LaY3AgAu (space group I4/mmm) by hybrid DFT (HSE06) -> calculated band gap 0.00 eV
rhombohedral Ba2RhNi (space group R3m), (11-20)-oriented surface, 8.5 Å film by HISS -> density of states within about 0.2 eV of the Fermi level 0.375 states/eV per atom, spin polarisation near the Fermi level -1.49 %, largest spin moment on one atom 0.978 μB
monoclinic ZrTiS2Se2 (space group P2/m), 2D form, 2 layers by DFT (LDA) -> work function 5.84 eV
trigonal Au3Bi5Sb (space group P31m) by DFT (PBEsol) -> bulk modulus 63 GPa
triclinic Cd4At7Cl (space group P1) by DFT (PBEsol) -> density 6.414 g/cm³, mean distance to the nearest neighbour 2.781 Å, lattice constant a 7.597 Å, lattice constant b 7.657 Å, lattice constant c 9.095 Å, mean distance from At to its 2 nearest neighbours 2.874 Å
monoclinic Ag2Al (space group P21/m), (010)-oriented surface, 7.5 Å film by DFT (r2SCAN) -> mean distance to the nearest neighbour 2.673 Å, distance between the film's outermost nuclei 5.928 Å, shortest distance between two atoms 2.616 Å
hexagonal Sc2AsSb (space group P63/mmc) by hybrid DFT (HSE06) (remark: doubtful) -> density of states within about 0.4 eV of the Fermi level 0.132 states/eV per atom
tetragonal Ti2Rh3 (space group I4/mmm), (001)-oriented surface, 7.5 Å film by DFT (LDA) -> density of states within about 0.2 eV of the Fermi level 0.998 states/eV per atom